According to transition-state theory on HSE06-D3(BJ)//r²SCAN+rVV10 with a CCSD(T) cluster correction, the etch step (*O)2SiF(OH) + HF(g) → (*O)2SiF2 + H2O(g) (HF replacing OH) on α-quartz SiO2(0001) with 9.7 geminal silanols per nm² (1.44 nm² cell) (remark: r2SCAN+rVV10 missed its lab check on barriers) has a log10 of the reaction rate per free site in s⁻¹ from the gas phase at 1 Torr and 25 °C of -10.1, a log10 of the reaction rate per free site in s⁻¹ from the gas phase at 1 Torr and 250 °C of -4.9, a log10 of the reaction rate per free site in s⁻¹ from the gas phase at 1 Torr and 600 °C of -2.1, a base-10 logarithm of the first-order rate constant in s⁻¹ for reaction of the adsorbed reactant at 25 °C of -7.2, a base-10 logarithm of the first-order rate constant in s⁻¹ for reaction of the adsorbed reactant at 250 °C of 1.1 and a base-10 logarithm of the first-order rate constant in s⁻¹ for reaction of the adsorbed reactant at 600 °C of 5.5. At the PBEsol on rescaled r²SCAN geometries level, B trapped at a vacancy of Ti in TiSi [Pnma] (B next to 3 Si and 6 Ti, host Si displaced off the lattice sites) (remark: not checked against measurements) shows a vacancy trapping energy of interstitial boron neglecting zero-point energy (positive when trapping is favorable) of 1.38 eV and a trapping energy of interstitial boron at the vacancy (positive if trapping is favourable, including r2SCAN zero-point energy) of 1.40 eV. At the DFT-r2SCAN level, Cu substituting for Ta in amorphous Ta4N (arithmetic mean over sites) (remark: a learned potential made the glass) shows a q_Bader(Cu) of -0.59 e, a volume assigned to copper by Bader partitioning of the charge density of 15.1 Å3, a Cu magnetic moment of 0.0 μB and a separation of the copper atom from its closest neighbor of 2.39 Å. According to RPBE//rev-vdW-DF2, the reaction RhF6(g) + 3 Al(CH3)3(g) → Rh(s) + 3 Al(CH3)F2(g) + 6 CH3(g) (remark: this method missed its lab check, putting depositions too far uphill) has a ΔE_rxn (electronic) of -5.07 eV, a ΔG_rxn (200 °C, each gas at 1 bar) of -9.04 eV, a ΔG_rxn (300 °C, each gas at 1 bar) of -9.76 eV and a ΔG_rxn (400 °C, each gas at 1 bar) of -10.46 eV. At the optB88-vdW//rev-vdW-DF2 level, the reaction Al(CH3CH(CH2)CH3)2(EtCp)* → Al(CH3CH(CH2)CH3)(EtCp)* + CH3CH(CH2)CH3* on Al-terminated RuAl(100) (remark: the same calculation in rev-vdW-DF2 missed its lab check) shows a transition-state energy relative to the adsorbed reactant of 0.48 eV and a transition-state energy referenced to the vapour-phase reactant of -1.63 eV. According to HSE06 (relaxed in HSE06), F interstitial in 1:1:4 (In:Ga:Zn) amorphous In-Ga-Zn oxide (at a site where it rests at charge -1 as a fluoride ion, with F bonded to Zn at 2.01 Å, In at 2.40 Å, Zn at 2.49 Å, In at 2.57 Å, Fermi level at the conduction band minimum, against ½F2) (remark: a learned potential made the glass; not checked against measurements; one site in one model) has an E^f (q = -1) of -2.73 eV. At the rev-vdW-DF2 level, TiCp adsorbed on N/Ti-terminated TiN(100) shows a d(Ti_ads–N_surf), shortest of 1.92 Å, a nearest-neighbor distance from adsorbate Ti to surface Ti of 2.98 Å, a longest Ti–C bond in the adsorbed species of 2.40 Å and a maximum C–C bond distance in the adsorbate of 1.43 Å. According to DFT-r2SCAN, ZrO2 (polar orthorhombic, Pca2_1) with La on 6.25% of cation sites and O-site vacancies of which 1.56% of O sites are compensating and 1.56% uncompensated (fully relaxed at zero stress, one Zr30La2O62 special quasirandom structure, uniform switching path that exchanges the polar and spacer layers) (remark: not checked against measurements) has a ferroelectric switching energy barrier of 42.2 meV per formula unit, an energy of the switched state relative to the initial state, with the dopant sites unchanged of 29.0 meV per formula unit and a ½ΔP on switching, c-axis component of 43.4 μC cm⁻². According to PBE0-D3(BJ)//ωB97X-D3(BJ), the process GeN(g) + e⁻ → Ge⁺(g) + N(g) + 2e⁻ (parent molecule: germanium mononitride) (remark: not checked against measurements) has a thermodynamic energy threshold E_thr at 0 K of 11.26 eV. At the r²SCAN on r²SCAN+rVV10 geometries level, one Kr atom in amorphous Si-O-C network in which 9% of the atoms are C and none are H (model stoichiometry Si42C10O64) (at one cell's lowest site, centred 3.46 Å from the nearest atom of the undisturbed glass, closest contacts Kr to O 3.47 Å and Kr to O 3.49 Å) (remark: not checked against measurements; the glass is a bond-switching model) shows a ΔE_sol (free gas → dissolved state, negative if exothermic) of -0.10 eV. According to DFT-r2SCAN, antisite P on the In sublattice (PIn) in ZB InP (charge 0, atom: In with 4 P at 2.52 to 2.58 Å, 4.1 Å from the defect) has a QTAIM atomic charge of In in the ground state of 0.80 e and a Δq_Bader(In) relative to the pristine bulk of -0.02 e. At the PBEsol ΔSCF on r²SCAN+rVV10 geometries level, an N atom (bonded to 2 H, and to 2 Ru of the surface) of intact adsorbed NH2 on (2×2)-O/Ru(0001) (0.25 ML, hcp hollow) (surface coverage 0.99 nm⁻²) (remark: not checked against measurements) shows a XPS chemical shift of N 1s vs. N bonded to 3 H in NH3(g) (adsorbate-free surface work function added) of -2.14 eV.